Calculated properties

Q: What does r2SCAN meta-GGA give for NaGeB3 (R-3m)?
A: The volume is 12.3 Å³ per atom.

Task: estimate the GGA-PBEsol result for MnHPO4·H2O (Ama2).
Answer: volume 9.7 Å³ per atom